Q: What does DFT (PBEsol) give for Br1 Cl1 H2 Sr2 (P4mm, #99)?
A: The average electron effective mass is 0.52 m0.

Task: estimate the DFT (PBE) result for Ga3Al5N8 (Cm) (-1.5% biaxial strain in the (001) plane).
Answer: average electron effective mass 0.28 m0

Q: What does DFT (PBEsol) give for Cd1 O6 Zn5 (Pmm2, #25) (+2.4% biaxial strain in the (001) plane)?
A: The average electron effective mass is 0.09 m0.

Task: estimate the BLYP result for In1 N7 Sc6 (R$\bar{3}$m, #166) (at 6 GPa).
Answer: average electron effective mass 0.33 m0

Task: estimate the DFT (PBEsol) result for O4 Si1 Sn1 (I4$_{1}$md, #109).
Answer: average electron effective mass 0.28 m0

Task: estimate the DFT-LDA result for B2 N1 P1 (Pmm2, #25).
Answer: average electron effective mass 0.57 m0

Task: estimate the PBEsol+D3(BJ) result for kyawthuite (bismuth antimonate) (C2/c, #15) (+1.2% shear strain between [010] and [001]).
Answer: average electron effective mass 0.72 m0

Task: estimate the PBE+D3(BJ) result for Mo1 S2 Se6 W3 (P3m1, #156) (-1.2% uniaxial strain along [11-20]) (remark: doubtful).
Answer: average electron effective mass 0.51 m0

Q: What does PW91 give for PbZn2SeTe2 (Imm2) (remark: doubtful)?
A: The average electron effective mass is 0.26 m0.

Task: estimate the PW91 result for Ga1 Hf2 Li1 O6 (Pmm2, #25) (on the lattice of LiInHf2O6).
Answer: average electron effective mass 0.69 m0

Task: estimate the r²SCAN+rVV10 result for Cd5Se4Te (I-4m2).
Answer: average electron effective mass 0.09 m0

Q: What does DFT (PBE) give for potassium tantalate (R$\bar{3}$, #148) (remark: doubtful)?
A: The average electron effective mass is 2.88 m0.
Experimentally, KTaO3 (perovskite, Pm-3m) has an electron mass of 0.8 m_e (density-of-states, Seebeck coefficient).

Task: estimate the RPBE result for Ga6P2AsSb3 (Pmm2) (remark: doubtful: the gap is so narrow that the bands may be inverted).
Answer: average electron effective mass 0.04 m0

Task: estimate the DFT-LDA result for Hf3 O8 Sn1 (P3m1, #156) (-0.8% biaxial strain in the (0001) plane).
Answer: average electron effective mass 1.07 m0

Task: estimate the PBE+D3(BJ) result for Hf1 I8 Ti1 (C2, #5) (remark: doubtful).
Answer: average electron effective mass 3.71 m0

Q: What does r2SCAN meta-GGA give for calcite-type indium borate (-4.5% biaxial strain in the (10-10) plane)?
A: The average electron effective mass is 0.45 m0.

Task: estimate the LAK result for t-zirconia (-0.5% uniaxial strain along [001]).
Answer: average electron effective mass 0.86 m0

Q: What does r2SCAN meta-GGA give for In1 O6 Sc2 Y1 (R3, #146)?
A: The average electron effective mass is 0.53 m0.

Q: What does DFT (PBE) give for Al2 O6 Pb1 Zr1 (R32, #155) (remark: doubtful)?
A: The average electron effective mass is 1.93 m0.

Task: estimate the DFT (PBE) result for F3 N3 Sc4 (C2, #5) (-2% uniaxial strain along [100]).
Answer: average electron effective mass 2.05 m0

Task: estimate the DFT (PBEsol) result for Cs3 I12 In2 Li2 Rb1 (R3m, #160).
Answer: average electron effective mass 0.38 m0

Q: What does GLLB-SC give for CdZnTe2 (R3m) (+1% biaxial strain in the (0001) plane)?
A: The average electron effective mass is 0.08 m0.

Task: estimate the LAK result for Al1 In1 N3 Y1 (Amm2, #38).
Answer: average electron effective mass 0.14 m0

Task: estimate the DFT (PBEsol) result for tetragonal GeS2 (I-42d) (-1% biaxial strain in the (110) plane).
Answer: average electron effective mass 0.80 m0

Task: estimate the DFT-LDA result for Li2TaSbN4 (C2/m).
Answer: average electron effective mass 0.77 m0

Q: What does mBJ give for jadeite (NaAlSi$_{2}$O$_{6}$) (C2/c, #15)?
A: The average electron effective mass is 0.49 m0.

Q: What does GLLB-SC give for Ge2 S1 Se1 (P2$_{1}$/m, #11) (-1.5% uniaxial strain along [010])?
A: The average electron effective mass is 0.28 m0.

Task: estimate the r2SCAN meta-GGA result for Al1 Ga1 In2 S6 (P$\bar{6}$m2, #187) (at 1 GPa).
Answer: average electron effective mass 0.16 m0

Q: What does DFT (PBE) give for S3 Se1 Zr2 (P3m1, #156)?
A: The average electron effective mass is 0.65 m0.

Task: estimate the DFT-LDA result for Cl2 H1 Na1 Zn1 (Pmmm, #47) (at 15 GPa).
Answer: average electron effective mass 0.65 m0

Task: estimate the rSCAN result for Ba2 Ca1 S6 W1 (I4/m, #87).
Answer: average electron effective mass 0.43 m0

Task: estimate the r²SCAN+D3(BJ)+SOC result for In4 S2 Se1 Te1 (P3m1, #156).
Answer: average electron effective mass 0.14 m0